Computed values

Task: estimate the rVV10 result for AuC2N3 in Cmcm (+1.2% equibiaxial strain in (001)).
Answer: calculated band gap 2.21 eV

Q: What does TPSSh give for Rb2PbO3 in Cmc21?
A: The calculated band gap is 2.42 eV.

Task: estimate the GGA-PBEsol result for Mg3CaPAsI2 in Pm.
Answer: calculated band gap 0.74 eV

Task: estimate the HSE result for Cd4K2Cs2AsP3 in Cm (at 1 GPa).
Answer: calculated band gap 0.92 eV

Task: estimate the mBEEF result for ZrCdAg2S4 in I-42m (biaxially strained by -1.5% in the (100) plane, cell otherwise fixed).
Answer: calculated band gap 1.69 eV

Task: estimate the HSE result for CuTiHf in P4/nmm.
Answer: calculated band gap 0.00 eV

Q: What does HSE give for barium oxide in F-43m?
A: The calculated band gap is 3.49 eV.
Experimentally, BaO (Fm-3m) has a band gap of 4.2 eV (single crystal).

Task: estimate the HSE result for SnThK2S4 in P2/m.
Answer: calculated band gap 2.01 eV

Task: estimate the r2SCANh result for Hg2AgBS4 in I-4.
Answer: calculated band gap 1.18 eV

Q: What does QSGW give for YLiC in F-43m?
A: The calculated band gap is 1.73 eV.

Task: estimate the sX-LDA result for Hf2TaAlC4 in Pmmm.
Answer: calculated band gap 0.00 eV

Task: estimate the r2SCAN+D3(BJ) result for Pt2S3Te in P3m1.
Answer: calculated band gap 0.00 eV